{"compound": "polar orthorhombic ZrO2 (space group Pca2_1) with 6.25% of the cations replaced by Al and 6.25% by Ta", "system": "(001) film at -2% biaxial strain, one quasi-random Zr28Al2Ta2O64 cell, uniform polarization reversal with oxygen crossing the cation planes, through Pbcm", "method": "r2SCAN+rVV10", "remark": "this method missed its lab check; real films switch at far lower fields", "intrinsic coercive field from the path's steepest slope (forward) [MV/cm]": 12.1, "intrinsic coercive field from the path's steepest slope (backward) [MV/cm]": 13.2}
{"compound": "polar orthorhombic (Pca21) HfO2 with Y on 6.25% of the cation sites and compensating vacancies on 1.56% of the O sites", "system": "(001) film at -2% biaxial strain, one quasi-random Hf30Y2O63 cell, uniform polarization reversal through the tetragonal structure", "method": "r2SCAN+rVV10", "remark": "this method missed its lab check; real films switch at far lower fields", "intrinsic coercive field from the path's steepest slope (forward) [MV/cm]": 15.7, "intrinsic coercive field from the path's steepest slope (backward) [MV/cm]": 11.1}
{"compound": "polar orthorhombic (Pca21) ZrO2 with Ho on 6.25% of the cation sites and compensating vacancies on 1.56% of the O sites", "system": "stress-free, one quasi-random Zr30Ho2O63 cell, uniform polarization reversal with the polar and spacer layers swapping roles", "method": "PBEsol", "remark": "the same calculation in r2SCAN+rVV10 missed its lab check; real films switch at far lower fields", "intrinsic coercive field from the path's steepest slope (forward) [MV/cm]": 7.7, "intrinsic coercive field from the path's steepest slope (backward) [MV/cm]": 5.6}
{"compound": "polar Pca2₁ Hf0.5Zr0.5O2 containing Sr on 3.12% of cation sites together with compensating O-site vacancies on 1.56% of O sites", "system": "(001) film at -1% biaxial strain, one quasi-random Zr16Hf15SrO63 cell, uniform polarization reversal with oxygen crossing the cation planes, through Pbcm", "method": "PBEsol", "remark": "the same calculation in r2SCAN+rVV10 missed its lab check; real films switch at far lower fields", "intrinsic coercive field from the path's steepest slope (forward) [MV/cm]": 18.3, "intrinsic coercive field from the path's steepest slope (backward) [MV/cm]": 19.0}
{"compound": "polar orthorhombic HfO2 (space group Pca2_1) with 6.25% of the cations replaced by La and 6.25% by V", "system": "stress-free, one quasi-random Hf28La2V2O64 cell, uniform polarization reversal with oxygen crossing the cation planes, through Pbcm", "method": "r2SCAN+rVV10", "remark": "this method missed its lab check; real films switch at far lower fields", "intrinsic coercive field from the path's steepest slope (forward) [MV/cm]": 14.4, "intrinsic coercive field from the path's steepest slope (backward) [MV/cm]": 10.0}
{"compound": "polar orthorhombic (Pca21) ZrO2 with In on 6.25% of the cation sites and compensating vacancies on 1.56% of the O sites", "system": "(001) film at 0% biaxial strain, one quasi-random Zr30In2O63 cell, uniform polarization reversal with oxygen crossing the cation planes, through Pbcm", "method": "LDA", "remark": "the same calculation in r2SCAN+rVV10 missed its lab check; real films switch at far lower fields", "intrinsic coercive field from the path's steepest slope (forward) [MV/cm]": 17.4, "intrinsic coercive field from the path's steepest slope (backward) [MV/cm]": 15.2}
{"compound": "polar o-phase of ZrO2 (Pca2₁)", "system": "(101) film at +3% biaxial strain, uniform polarization reversal with oxygen crossing the cation planes, through Pbcm", "method": "LDA", "remark": "the same calculation in r2SCAN+rVV10 missed its lab check; real films switch at far lower fields", "intrinsic coercive field from the path's steepest slope (forward) [MV/cm]": 17.6, "intrinsic coercive field from the path's steepest slope (backward) [MV/cm]": 17.6}
{"compound": "strontium- and titanium-codoped wurtzite AlN, with 4.17% and 4.17% of cation sites occupied, respectively", "system": "stress-free, one quasi-random Al44Sr2Ti2N48 cell, uniform polarization reversal through the layered hexagonal structure", "method": "r2SCAN+rVV10", "remark": "this method missed its lab check; real films switch at far lower fields", "intrinsic coercive field from the path's steepest slope (forward) [MV/cm]": 29.7, "intrinsic coercive field from the path's steepest slope (backward) [MV/cm]": 30.3}
{"compound": "polar orthorhombic (Pca21) HfO2 with Gd on 6.25% of the cation sites and compensating vacancies on 1.56% of the O sites", "system": "(111) film at +3% biaxial strain, one quasi-random Hf30Gd2O63 cell, uniform polarization reversal with oxygen crossing the cation planes, through Pbcm", "method": "r2SCAN+rVV10", "remark": "this method missed its lab check; real films switch at far lower fields", "intrinsic coercive field from the path's steepest slope (forward) [MV/cm]": 20.5, "intrinsic coercive field from the path's steepest slope (backward) [MV/cm]": 18.8}
{"compound": "polar Pca2₁ Hf0.5Zr0.5O2 containing Tm on 6.25% of cation sites together with compensating O-site vacancies on 1.56% of O sites", "system": "stress-free, one quasi-random Hf15Zr15Tm2O63 cell, uniform polarization reversal with oxygen crossing the cation planes, through Pbcm", "method": "r2SCAN+rVV10", "remark": "this method missed its lab check; real films switch at far lower fields", "intrinsic coercive field from the path's steepest slope (forward) [MV/cm]": 17.6, "intrinsic coercive field from the path's steepest slope (backward) [MV/cm]": 15.8}
{"compound": "polar Pca2₁ ZrO2 containing Mg on 6.25% of cation sites together with compensating O-site vacancies on 3.12% of O sites", "system": "(001) film at +2% biaxial strain, one quasi-random Zr30Mg2O62 cell, uniform polarization reversal with oxygen crossing the cation planes, through Pbcm", "method": "r2SCAN", "remark": "the same calculation in r2SCAN+rVV10 missed its lab check; includes an atom's hop to another site; real films switch at far lower fields", "intrinsic coercive field from the path's steepest slope (forward) [MV/cm]": 16.1, "intrinsic coercive field from the path's steepest slope (backward) [MV/cm]": 15.5}
{"compound": "polar Pca2₁ ZrO2 containing Pr on 6.25% of cation sites together with compensating O-site vacancies on 1.56% of O sites", "system": "stress-free, one quasi-random Zr30Pr2O63 cell, uniform polarization reversal with the polar and spacer layers swapping roles", "method": "LDA", "remark": "the same calculation in r2SCAN+rVV10 missed its lab check; real films switch at far lower fields", "intrinsic coercive field from the path's steepest slope (forward) [MV/cm]": 7.3, "intrinsic coercive field from the path's steepest slope (backward) [MV/cm]": 5.2}